Calculated properties

Within G₀W₀@r2SCAN, H$_{11}$N$_{30}$ReSi$_{18}$ in P1, triclinic is found to have a G0W0-corrected r2SCAN minimum direct band gap of 3.58 eV and an energy difference between the lowest direct and fundamental quasiparticle gaps (G₀W₀, r²SCAN starting point) of 0.03 eV. As$_2$Rb$_6$S$_4$Se$_3$Te in P$\bar{1}$, triclinic was studied in G₀W₀@r2SCAN, where its G0W0-corrected r2SCAN minimum direct band gap equals 3.44 eV and its energy difference between the lowest direct and fundamental quasiparticle gaps (G₀W₀, r²SCAN starting point) equals 0.02 eV.